Computed values

RbIF (I4/mmm), (101) surface, 8.1 Å film by HSE → calculated minimum direct band gap 2.577 eV
monoclinic Sn<sub>2</sub>Mo<sub>2</sub>S<sub>5</sub>Se<sub>3</sub> (No. 8), free-standing 2D crystal, 1 layer by HSE06+D3 → calculated minimum direct band gap 0.986 eV
rhombohedral Cs<sub>3</sub>K<sub>2</sub>AuAs<sub>2</sub>(11-20) surface (No. 166), 6.0 Å film by HISS (remark: doubtful: the result may have an error that comes from the set-up or the analysis) → calculated minimum direct band gap 0.363 eV
YScSb2, (001) film, about 8 Å thick ({110} on the underlying cubic axes), with As for the outermost Sb by GGA-PBEsol (remark: doubtful: the gap is so narrow that the bands may be crossed or inverted) → calculated minimum direct band gap 0.391 eV
NiAs-type BaO (P63/mmc), (10-10) surface, 13.0 Å film by HSE → calculated minimum direct band gap 1.771 eV [measured: bulk BaO (NaCl type, Fm-3m): smallest direct gap = 3.98 eV (single crystal, 2 K, direct gap at X point)]
monoclinic SrYCuS<sub>3</sub>(010) surface (No. 11), 3.9 Å film by r²SCAN → calculated minimum direct band gap 2.270 eV
Rb2SrSn2Se4 (C2/m), (010) surface, 8.4 Å film by HSE12s → calculated minimum direct band gap 1.825 eV
orthorhombic Fr<sub>5</sub>Br<sub>4</sub>I (No. 71) by HSEsol → calculated minimum direct band gap 4.374 eV
monoclinic HgPb<sub>2</sub>Br<sub>4</sub>(001) surface (No. 12), 7.2 Å film by HSE → calculated minimum direct band gap 2.272 eV
trigonal CaZnO<sub>2</sub> (No. 152) by HISS → calculated minimum direct band gap 4.862 eV
monoclinic RhNbO<sub>4</sub>(001) surface (No. 13), 10.2 Å film by HISS → calculated minimum direct band gap 3.248 eV
2H-CuAlO2 (P63/mmc), (10-10) surface, 4.9 Å film by N12-SX → calculated minimum direct band gap 4.080 eV